Cd₂PCl₂ [No. 12] by DFT (r2SCAN) -> mean distance between the cadmium site and the 2 closest atoms 2.469 angstrom
CdNb₂O₆ (cadmium metaniobate) [No. 12] by hybrid DFT (HSE06) -> mean distance between the cadmium site and the 2 closest atoms 2.251 angstrom